First-principles data

At the r²SCAN level, interstitial H at the coincidence interface of B20 CoSi(001) with Ru(0001) (most strongly binding interstitial site, one solute atom every 0.96 nm², supercell of 5:15 surface cells, 11.6° in-plane rotation, 2.5% and -1.4% strain on the Ru side) (remark: not checked against measurements; an idealized interface, with no sites tried inside the Ru; the host has moments that may be an artifact; the interface was relaxed in a higher electronic state) shows a segregation energy from an interstitial site in bulk CoSi (negative if bound) of -0.75 eV.